* AgInSeS(101) surface (I212121, No. 24): r²SCAN+rVV10 surface energy 0.51 J/m²
* Ni2FeSbO6(10-14) surface (R3, No. 146): r2SCAN (remark: may be polar) surface energy 1.47 J/m²